{"formula": "gas-phase reaction GeMe3I → GeMe2I + Me", "xc": "ωB97M(2)//PBE0-D3(BJ)", "reaction enthalpy for bond cleavage at 298 K [kJ/mol]": 335.8}
{"formula": "am-SiO2 with a surface concentration of 4.1 Si-CH3 moieties per nm²", "case": "C atom (in a molecule with no bond to the surface; bonded to 3 H and C; one of 4 alike) of intact adsorbed Zr(NEtMe)4, adsorbed at an areal density of 0.69/nm²", "xc": "r²SCAN on r²SCAN+rVV10 geometries", "remark": "one small patch, and a learned potential made the glass", "Bader effective charge of carbon in the ground state [e]": 0.08, "Bader charge on C in the core-hole state, including the charge of the hole [e]": -1.08, "core-hole-induced increase in the adsorbate's Bader electron count (overestimates CT)": 0.04, "initial-state C 1s CLS range over like atoms (max − min) [eV]": 0.33}
{"formula": "the aqueous equilibrium [NbO(H3SiO4)(OH)2(H2O)2] ⇌ [NbO(H3SiO4)(OH)3(H2O)]⁻ + H⁺", "case": "ligand, in any protonation state: silicate", "xc": "r²SCAN-D4/SMD//B3LYP-D4 with no outer waters and a literature proton hydration energy", "remark": "the same calculation in ωB97M-V/SMD missed its lab check; the method's mean absolute error on like measurements is 4.0 log units", "pK_a at 25 °C": 5.9}
{"formula": "H-elimination step cyclo[C(CCH)CCHCHCH]* → cyclo[C(CC)CCHCHCH]* + H* on a NiAl(110) slab with Al/Ni termination", "xc": "rev-vdW-DF2", "C-H separation at the saddle point for the dissociating bond [Å]": 1.60, "rigid-slab imaginary frequency at the first-order saddle point, given as a positive number [cm⁻¹]": 845, "Bader charge on the adsorbate in the transition state (net) [e]": -2.17, "ΔE_ZPE‡ for the forward reaction [eV]": -0.13}